Simulation summary

Within DFT-r2SCAN, K2Ni2S4U [C2/m] is found to have an average volume per atom of 21 Å^3/atom.
In experiments on CsReO4 (Pnma), the formation enthalpy is -1076 kJ/mol (298 K). In experiments on CsReO4 (orthorhombic H0_4, Pnma), the density is 4.99 g/cm³. α-caesium perrhenate [I41/amd] was studied in DFT-r2SCAN, where its E_above_hull equals 10 meV atom⁻¹, its crystal binding energy relative to isolated atoms equals 5.31 eV per atom, its volumetric mass density equals 4.94 g/cc and its ΔEf with SOC equals -2.035 eV per atom.
Mo3N4Ti [Pm-3m] was studied in DFT-r2SCAN, where its imaginary part of the dielectric constant due to interband transitions at 3 eV equals 5.8 and its imaginary part of the dielectric constant due to interband transitions at 5 eV equals 7.7.
Ba3ClGaSe4 [Pnma] was studied in r2SCAN+rVV10, where its hole eff. mass (b direction) equals 1.1 m_0, its mh* (∥ c) equals 1.3 m_0 and its a-axis hole effective mass equals 4.2 m_0.
Within DFT-r2SCAN, SrNiP [P213] is found to have a reflection dip wavelength λ_dip of 580 nm and a reflectivity at the dip of 37 %.
MgY2Zn2 [Cmmm] was studied in DFT-r2SCAN, where its Y 4d PDOS at EF (states/eV/Y atom) equals 1.61 and its Zn 3d PDOS at EF (states/eV/Zn atom) equals 0.019.
Within DFT-r2SCAN, GaIn2La3 [P-3m1] is found to have a (ρλ)_max (worst transport axis) of 29.8 ×10⁻¹⁶ Ω m².
Within DFT-r2SCAN, Bi2NiPdSr [P21/m] is found to have a color coordinate L* of 69, a color coordinate a* of 15, a colour coordinate b* of 6 and a metric chroma C*ab of 16.
BaGa2SiO6 [C2/c] was studied in DFT-HSE06, where its theoretical minimum direct band gap equals 4.89 eV and its theoretical E_gap with SO coupling equals 4.78 eV.
InNi2U [Fm-3m] was studied in DFT-r2SCAN, where its volumetric mass density equals 11.4 g/cc.
Within DFT-r2SCAN, Al2CoNi [P4/mmm] is found to have a reflection dip wavelength λ_dip of 480 nm and a reflectivity at the dip of 38 %.
Within DFT-r2SCAN, C6Mn2Y3 [P63/m] (remark: metallic, and in good metals electrons carry most of the heat) is found to have a B/G ratio of 2.11, a longitudinal wave velocity of 6.59 km/s, a transverse speed of sound of 3.55 km/s, a mean acoustic wave velocity of 3.96 km/s, a Debye temp. of 503 K and a κL,min of 1.4 W/m-K.
Within r2SCAN+rVV10, Ce2MnS6Tl2 [C2/m] is found to have an average volume per atom of 27 Å^3/atom.
YHf3Fe8 [R3m] was studied in DFT-r2SCAN, where its Y 4d orbital occupancy per atom equals 2.5, its yttrium 4d band centre (filled states only, Fermi level at zero) equals -2.26 eV, its Hf 5d orbital occupancy per atom equals 3.1, its hafnium 5d band centre (filled states only, Fermi level at zero) equals -2.29 eV, its Fe 3d orbital occupancy per atom equals 6.7 and its iron 3d band centre (filled states only, Fermi level at zero) equals -2.43 eV.
Within r2SCAN+rVV10, BrI5Tl5 [C2/m] is found to have a mean atoms-in-molecules (AIM) basin volume for Tl of 31.4 Å^3, a mean atoms-in-molecules (AIM) basin volume for I of 50.1 Å^3 and a mean atoms-in-molecules (AIM) basin volume for Br of 38.1 Å^3.
P4Sn [P21/c] was studied in DFT-r2SCAN, where its Drude plasma energy ħΩ_p equals 1.38 eV, its vF,rms equals 2.90 ×10⁵ m/s, its figure of merit ρ0λ equals 87.4 ×10⁻¹⁶ Ω m², its smallest principal plasma frequency equals 1.01 eV, its maximum Drude plasma frequency equals 1.67 eV and its ρλ along the most favorable axis equals 68.6 ×10⁻¹⁶ Ω m².